Simulation summary

Calculations on Pb3Sn2SeTe4(100) surface (I4/mmm) (8.9-Å-thick slab) with r2SCAN+rVV10 yield an electron affinity of 3.9 eV.